compound, symmetry, system, functional, result
SnGeSb2Te5, Cm, -, DFT-PBEsol, shortest distance between two atoms 2.820 Å
GeSi3C3Sn, Cm, -, MACE-MPA-0 (machine-learned potential), bulk modulus 123 GPa
indium aluminum sulfide (InAlS3), "P63/mmc, no. 194", "neutral native In interstitial, cell size N_atoms = 30", DFT-r2SCAN, calculated widest gap near the Fermi level 0.671 eV; calculated gap between filled and empty levels 0.000 eV
Bi3SbSe3Te3, "Cm, no. 8", -, PET-OMAD-S (machine-learned potential), shear modulus (Hill average) 17.23 GPa; Young's modulus (Hill average) 43.50 GPa; Poisson's ratio (Hill average) 0.262; longitudinal speed of sound in a polycrystal 2.671 km/s; transverse speed of sound in a polycrystal 1.516 km/s; elastic Debye temperature 160.9 K
SnSi7C8, "Pm, no. 6", "neutral Si-on-C antisite (site 3 of 8), cell size N_atoms = 32", DFT-HSE06, calculated widest gap near the Fermi level 1.668 eV; calculated gap between filled and empty levels 1.668 eV
Nb2SC MAX phase, -, "B atom occupying a C lattice site, on 1 of 8 sublattice sites", MACE-MPA-0 (machine-learned potential), substitution energy -0.44 eV
barium tin lead oxide (Ba2SnPbO6), "Fm-3m, no. 225", -, DFT-r2SCAN, calculated band gap 0.00 eV
TaSnS2Se2, "Pm, no. 6", -, r²SCAN+D3(BJ), lattice constant a 5.960 Å; lattice constant b 3.625 Å; lattice constant c 6.630 Å